When BaAu [P63/mmc] is calculated with AM05, the computed energy gap is 0.00 eV.
When CdZnSeTe [P3m1] (-3% biaxial strain parallel to (0001)) is calculated with HSE, the computed energy gap is 0.93 eV.
When SrS3 [Aea2] is calculated with r²SCAN, the lowest ω_opt(Γ) (< 0 if imaginary) is 31.98 cm⁻¹, the one-third of the trace of the high-frequency dielectric tensor is 4.828 and the polarization-averaged long-wavelength refractive index is 2.197.
We ran GGA-PBEsol on RbSr2Ca3 [P4/mmm] (lattice fixed to that of BaSr2Ca3) and found that its computed energy gap is 0.00 eV.